Ge replacing Ga (Ge_Ga) in CuAu-ordered GaAlAs₂ (ordered alloy, elemental reference states for all atomic chemical potentials) was studied in HSE06 (remark: not converged with the cell's size; not checked against measurements), where its formation energy at the VBM for charge state 0 equals 1.89 eV. Within r2SCAN with HSE06 band edges, Y on W's site in WO3 [P21/c] (in the growth that favours it most, with chemical potentials relative to the elements of -8.69 eV for Y and -5.96 eV for W) (remark: not checked against measurements) is found to have a formation energy at the VBM for charge state -3 of 9.53 eV and an energy of defect formation with the Fermi level at the gap centre of 4.87 eV.